Formula, Symmetry, Case, Theory, Remark, Result, measured
Ba2Fe3As4, Ibam, -, DFT (PBE), -, a-axis lattice constant 11.75 Å; lattice parameter b 12.43 Å; cell length c 5.701 Å, -
BaLa3Sb3S, P-6m2, at 1.5 GPa, DFT (PBE), -, a-axis lattice constant 5.451 Å; cell length c 12.03 Å; density ρ 5.105 g cm⁻³; mean nearest-neighbour distance 3.024 Å; shortest bond length from S to its first coordination sphere 2.816 Å; largest S–ligand distance in the first coordination shell 3.147 Å, -
InAl2AsSb2, Cm, -, DFT (PBEsol), -, a-axis lattice constant 14.32 Å; lattice parameter b 4.320 Å; cell length c 6.102 Å; density ρ 4.729 g cm⁻³; mean nearest-neighbour distance 2.567 Å; lattice angle β of the conventional cell 114.9 degrees, -
Sn4S5Se2Te, Cm, +2.25% biaxial strain in the (001) plane, r2SCAN meta-GGA, -, a-axis lattice constant 13.35 Å; lattice parameter b 7.783 Å; cell length c 7.581 Å; density ρ 4.744 g cm⁻³; mean nearest-neighbour distance 2.646 Å; shortest bond length from Sn to its first coordination sphere 2.579 Å, -
LaScTa2O8, Cm, -1% uniaxial strain parallel to [100], DFT (PBEsol), -, a-axis lattice constant 14.81 Å; lattice parameter b 3.896 Å; cell length c 5.502 Å; density ρ 7.064 g cm⁻³; mean nearest-neighbour distance 1.979 Å; shortest bond length from Ta to its first coordination sphere 1.836 Å, -
Sc3In2N5, R-3m, -3.6% uniaxial strain parallel to [0001], DFT (PBEsol), -, a-axis lattice constant 3.260 Å; cell length c 37.51 Å; density ρ 6.271 g cm⁻³; mean nearest-neighbour distance 2.242 Å; shortest bond length from In to its first coordination sphere 2.298 Å; largest In–ligand distance in the first coordination shell 2.299 Å, -
Al2PAs, R3m, -, r2SCAN meta-GGA, -, a-axis lattice constant 3.943 Å; cell length c 19.32 Å; density ρ 3.061 g cm⁻³; mean nearest-neighbour distance 2.395 Å, -
Ti3SeS2, Cm, -0.8% uniaxial strain parallel to [100], DFT (PBEsol), -, a-axis lattice constant 8.556 Å; lattice parameter b 3.280 Å; cell length c 6.523 Å; density ρ 5.301 g cm⁻³; mean nearest-neighbour distance 2.451 Å; shortest bond length from S to its first coordination sphere 2.425 Å, -
Mo4Te3S5, Cm, (100)-plane biaxial strain: -0.5%, PBE+D3(BJ), -, a-axis lattice constant 26.38 Å; lattice parameter b 3.258 Å; cell length c 5.582 Å; density ρ 6.504 g cm⁻³; mean nearest-neighbour distance 2.471 Å; shortest bond length from Mo to its first coordination sphere 2.381 Å, -
SrBiNO2, I4/mcm, at 7.5 GPa, DFT (PBEsol), -, a-axis lattice constant 5.776 Å; cell length c 8.335 Å; density ρ 8.183 g cm⁻³; mean nearest-neighbour distance 2.192 Å; shortest bond length from N to its first coordination sphere 2.084 Å; largest N–ligand distance in the first coordination shell 2.084 Å, -
rutile tin dioxide, P42/mnm, (110)-plane biaxial strain: +2%, r2SCAN meta-GGA, -, a-axis lattice constant 4.790 Å; cell length c 3.265 Å; density ρ 6.684 g cm⁻³; mean nearest-neighbour distance 2.074 Å; shortest bond length from Sn to its first coordination sphere 2.053 Å; largest Sn–ligand distance in the first coordination shell 2.105 Å, "unstrained SnO2 (cassiterite, P42/mnm): density = 6.99 g/cm³ (pure material); unstrained SnO2 (rutile, P42/mnm): a = 4.737, c = 3.186 Å (low temperature)"
Hf2Nb, P-3m1, -, DFT (PBE), -, a-axis lattice constant 3.216 Å; cell length c 14.25 Å; density ρ 11.71 g cm⁻³; mean nearest-neighbour distance 2.940 Å; shortest bond length from Hf to its first coordination sphere 2.982 Å; largest Hf–ligand distance in the first coordination shell 3.216 Å, -
Nb2WMoSe8, Pmm2, -2.25% uniaxial strain parallel to [001], r2SCAN+D3(BJ), -, a-axis lattice constant 3.403 Å; lattice parameter b 12.89 Å; cell length c 5.724 Å; density ρ 7.254 g cm⁻³; mean nearest-neighbour distance 2.536 Å; shortest bond length from W to its first coordination sphere 2.511 Å, -
ZrFe4As2, P42/mnm, -, DFT (PBE), -, a-axis lattice constant 7.026 Å; cell length c 3.856 Å, -
Pb2HgSn2Te5, P4mm, (001)-plane biaxial strain: +1%, r2SCAN meta-GGA, "doubtful: the k-mesh, or the interpolation on it, may be too coarse", a-axis lattice constant 4.493 Å, -
BaNiSnTe4, I-4, (001)-plane biaxial strain: +1.5%, DFT (PBE), -, a-axis lattice constant 9.235 Å; cell length c 5.377 Å; density ρ 5.976 g cm⁻³; mean nearest-neighbour distance 2.764 Å; shortest bond length from Ni to its first coordination sphere 2.575 Å; largest Ni–ligand distance in the first coordination shell 2.688 Å, -